{"formula": "uncovered (110) face of tantalum", "case": "surface Ta atom (bonded to 10 Ta, and to 2 Cl and Mo of the adsorbate; 0.1 Å above the adsorbate-free surface's top heavy atom; one of 2 alike) beside intact adsorbed MoCl5, surface coverage 0.81 nm⁻²", "xc": "r²SCAN ΔSCF on r²SCAN+rVV10 geometries", "remark": "its lab check passed, but had no case like this; at best metastable, as a reacted form is lower", "core-level Ta 4f7/2 binding energy (from the Fermi level, calibrated to one measured line) [eV]": 22.33, "core-level Ta 4f7/2 binding-energy shift (relative to the substrate's own line) [eV]": 0.76, "initial-state part of the Ta 4f7/2 shift (relative to the substrate's own line) [eV]": 0.85, "final-state (screening) part of the Ta 4f7/2 shift (relative to the substrate's own line) [eV]": -0.09}